DFT results

We ran HISS on V_Ga near the Al₂O₃/In₀.₅Ga₀.₅As(110) interface (1.0 Å into the In0.5Ga0.5As from interface 1, the upper (110) face of In0.5Ga0.5As against Al2O3, at a site bonded to 3 As + 1 O) (remark: one site in one model; one charge is only metastable; includes a wider rearrangement of the stack; not converged with the cell's size; the same calculation in HSE06 missed its lab check) and found that its -1/-3 CTL relative to the In₀.₅Ga₀.₅As VBM is 1.14 eV.

We ran hybrid DFT (HSE06) on In_P near the interface of pseudomorphic In₀.₅Ga₀.₅As on InP(001) (5.2 Å into the InP from interface 1, at a site bonded to 4 In) (remark: one site in one model; this method missed its lab check) and found that its +1/0 CTL relative to the In₀.₅Ga₀.₅As VBM is 0.14 eV, its trap depth below the In₀.₅Ga₀.₅As conduction band edge, +1/0 transition is 0.37 eV, its +1/0 CTL relative to the InP VBM is 0.60 eV, its trap depth below the InP conduction band edge, +1/0 transition is 0.72 eV, its 0/-1 CTL relative to the In₀.₅Ga₀.₅As VBM is 0.47 eV and its trap depth below the In₀.₅Ga₀.₅As conduction band edge, 0/-1 transition is 0.05 eV.